DFT results

compound; symmetry; method; theoretical bandgap energy [eV]
SnGeSi6C8; Cm; HSE06@PBE; 1.7